Computed values

Crystal; Symmetry; Case; Functional; V/N [Å³ per atom]
Si5C; I-4m2; +1.5% biaxial strain in the (001) plane; OFR2; 16.7